| compound | symmetry | method | remark | result | observed |
|---|---|---|---|---|---|
| TaNbSe$_{6}$ | P2$_{1}$/m | r²SCAN+rVV10 | - | volume 21.8 Å³/atom | - |
| Cs2SnCl4 | I4/mmm | r²SCAN+rVV10 | - | density 3.37 g/cm³; energy above competing phases 32 meV/atom; cohesive energy 3.34 eV/atom | - |
| Na$_{3}$PO$_{4}$ | Pbcm | a learned potential, harmonic, on a structure that the potential relaxed and DFT didn't | - | lowest optical phonon at Γ (negative if imaginary) by a learned potential -42 cm⁻¹; most imaginary phonon (negative, or 0 if there is none) by a learned potential -42 cm⁻¹; top of the phonon spectrum by a learned potential 1129 cm⁻¹ | - |
| Cs$_{2}$Nb$_{3}$TcO$_{12}$ | P2$_{1}$ | at 0 K, r²SCAN | - | largest clamped Pockels coefficient r 36.90 pm/V; largest clamped n³r over the permittivity along the field 8.25 pm/V; clamped n³r in the best direction 404.1 pm/V | - |
| β-ZrSi | - | DFT-PBE | - | density 5.59 g/cm³; energy above competing phases -93 meV/atom; cohesive energy 6.32 eV/atom; states at Fermi level 0.26 per eV per atom | ZrSi (B27, Pnma): density 5.69 g/cm³ (calculated from X-ray cell) |
| LiSr2TcO6 | I4/m | DFT-r2SCAN | - | energy of formation -2.39 eV/atom | - |
| MgBeF$_{4}$ | Cmcm | r²SCAN+rVV10 | without LO-TO splitting | top optical phonon 959 cm-1 | - |
| NaAsF6 | P312 | DFT-r2SCAN | - | largest coupling of a longitudinal thickness vibration 0.5 %; largest longitudinal piezoelectric stress coefficient 0.07 C/m²; largest transverse coefficient e31,f of a clamped film 0.23 C/m²; largest harvesting figure e31,f²/ε 1.5 GPa; hydrostatic piezoelectric coefficient 0.0 pC/N; largest coupling of a shear thickness vibration 7.4 % | - |